According to HSE06 on r2SCAN geometries, an O atom (bonded to 2 In and 1 Zn; 2.39 Å from the defect) at interstitial H (charge -1; as a hydroxyl; nearest metals Zn at 2.4 Å, In at 2.7 Å, In at 2.8 Å, Zn at 2.9 Å and In at 2.9 Å) in amorphous InGaZnO4 of low density (4.75 g/cm³) (remark: such values missed their lab check; a learned potential made the glass; metals trap two of the electrons, and in HSE06 such forms are almost never as stable as charge +1; includes a lasting rearrangement of the glass) has a C_Q (e²qQ/h) of ¹⁷O of 6.08 MHz.